We ran DFT-r2SCAN on an In atom (bonded to 5 O; 3.22 Å from the defect) at an O vacancy holding two H (charge 0; as two H on metals; the missing O was bonded to 1 Ga and 3 Zn; nearest metals Zn at 1.7 Å, Zn at 1.9 Å, Zn at 2.5 Å, Ga at 3.1 Å and In at 3.4 Å) in am-InGaZnO4 (remark: such values missed their lab check, which had only other elements; a learned potential made the glass) and found that its ¹¹⁵In quadrupole coupling C_Q (eQV_zz/h) is -188 MHz and its quadrupolar asymmetry is 0.75.